Simulation summary

Crystal; Case; Theory; Remark; Result
a-HfO2 (6.7 OH/nm²); "reaction C8H18O3P* + H2O → OctPO3H2 + OH* at a full inhibitor layer of octylphosphonic acid (bound by OctPO3H2 + OH* → PC8H17O3* + H* + H2O; 5.0 per nm²), lateral cell area 1.19 nm², under 10 Pa of gas"; transition-state theory on optB88-vdW//r2SCAN+rVV10; "r2SCAN+rVV10 missed its lab check on layers' densities and losses; a higher saddle may lie on the way; an unconfirmed saddle; one patch of a glass that a learned potential made; other bonds change too; the top comes before the co-reactant splits; with estimated vibrations"; "Arrhenius activation energy of the reaction from the adsorbed state (250 °C) 0.62 eV; log10 of the rate constant of the reaction from the adsorbed state in s⁻¹ (250 °C) 9.1; log10 of the reverse rate constant in s⁻¹ (250 °C) 12.3; log10 of the reaction probability per collision (250 °C) -13.5"
bare ruthenium(0001); "bis(cyclopentadienyl)dimethylhafnium adsorbed on a full inhibitor layer of (dimethylamino)trimethylsilane (bound by SiMe3(NMe2) → SiC5H14N* + ½ H2; 1.9 per nm²), less one molecule per cell,, lateral cell area 1.57 nm², under 10 Pa of gas"; transition-state theory on rev-vdW-DF2//r2SCAN+rVV10; "not checked against measurements; the inhibitors move aside, over an unknown barrier; with estimated vibrations"; log10 of the equilibrium fractional coverage by the intact molecule, ignoring reactions (250 °C) -2.9
bare TiN(100); "reaction MoCl5 → MoCl4* + Cl* at a full inhibitor layer of 1,2-ethanedithiol (bound by ethanedithiol → C2H5S2* + ½ H2; 3.4 per nm²), 1.78 nm² cell, gas at 10 Pa"; transition-state theory on rev-vdW-DF2//r2SCAN+rVV10; "not checked against measurements; from a constrained structure, not a true saddle; its electronic state is in doubt; other bonds change too; the adsorbed precursor is ionized, so this holds only at about one per cell; the inhibitors move aside, over an unknown barrier; the rate leaves out the wait in a deeper state, so may be far too fast; the reference layer relaxed to a lower form; the top may be a constrained point on the way into the layer; with estimated vibrations"; "log10 of the net rate per site in s⁻¹, ignoring competing reactions (250 °C) 4.1; log10 of the net rate per site in s⁻¹, ignoring competing reactions (400 °C) 1.5; log10 of the net rate per site in s⁻¹, ignoring competing reactions (550 °C) -1.5"
a-SiO2 (4.1 OH/nm²); "reaction O-H* + HfCl4 → O-HfCl3* + HCl at a full inhibitor layer of phenylphosphonic acid (bound by PhPO3H2 + OH* → PC6H6O3* + H2O; 3.4 per nm²), less one molecule per cell,, supercell area of 1.45 nm²"; r2SCAN+rVV10; "one patch of a glass that a learned potential made; the slab has a lower form"; "Bader charge of the reacting O atom at the transition state -1.53 e; Bader charge of the reacting H atom at the transition state 0.39 e; Bader charge of the reacting Hf atom at the transition state 2.56 e; Bader charge of the reacting Cl atom at the transition state -0.37 e"
a-Si3N4 with an areal density of 4.3 per nm² for NH2 and 4.3 per nm² for NH; "reaction [C2H4S2]H* + Hf(NMe2)4 → [C2H4S2]Hf(NMe2)3* + HNMe2 (Hf(NMe2)4 = tetrakis(dimethylamido)hafnium) at a full inhibitor layer of 1,2-ethanedithiol (bound by ethanedithiol + NH2* → C2H5S2* + NH3; 3.4 per nm²), supercell area of 1.16 nm²"; optB88-vdW//r2SCAN+rVV10; "not checked against measurements; its edge-sharing tetrahedra may be unusually reactive; one patch of a glass that a learned potential made; the reference layer relaxed to a lower form; the slab has a lower form; the top may be a constrained point on the way into the layer"; "transition-state energy (relative to the separated reactants) -0.84 eV; activation barrier (from the adsorbed state) 0.17 eV"
bare copper(111); "reaction Ta(NMe2)5 → Ta(NMe2)4* + NMe2* (Ta(NMe2)5 = pentakis(dimethylamido)tantalum) at a full inhibitor layer of aniline (bound by aniline → C6H6N* + ½ H2; 5.4 per nm²), supercell area of 1.48 nm²"; r2SCAN+rVV10; "a surface atom is drawn up, over an unknown barrier; an unconfirmed saddle"; "reacting Ta-N distance at the transition state 4.61 Å; reacting Ta-Cu distance at the transition state 3.71 Å; reacting N-Cu distance at the transition state 1.83 Å"
bare tungsten(110); "reaction C11H26NSi* + H2O → C11H27NOSi + H* at a full inhibitor layer of (dimethylamino)dimethyl(octyl)silane (bound by SiMe2(nOct)(NMe2) → SiC11H26N* + CH3*; 1.3 per nm²), lateral cell area 1.48 nm², under 10 Pa of gas"; transition-state theory on rev-vdW-DF2//r2SCAN+rVV10; "r2SCAN+rVV10 missed its lab check on layers' densities and losses; the reference surface relaxed to a lower form"; "Arrhenius activation energy of desorption of the gaseous product (250 °C) 1.77 eV; log10 of the rate constant of desorption of the gaseous product in s⁻¹ (250 °C) 4.7"
bare molybdenum(110); "reaction Mo(cht)(CO)3 → Mo(cht)(CO)2* + CO* (Mo(cht)(CO)3 = tricarbonyl(cycloheptatriene)molybdenum) at a full inhibitor layer of acetic acid (bound by AcOH → C2H3O* + O* + ½ H2; 3.9 per nm²), less one molecule per cell,, supercell area of 1.54 nm²"; r2SCAN+rVV10; not checked against measurements; reaction energy (from the separated reactants to the adsorbed products) -2.00 eV